First-principles data

crystal, space group, case, theory, remark, result
Au₄Cu₅Zn(010) surface, #12, 7.7-Å-thick slab, BLYP, -, density of electronic states g(E) within roughly 0.2 eV on either side of the Fermi level 0.302 states/eV per atom
AuAl₇, #225, "Ge_{Al} (next to 12 Al), substituted fraction x = 1/56", vdW-DF2, doubtful, density of electronic states g(E) within roughly 0.4 eV on either side of the Fermi level 0.417 states/eV per atom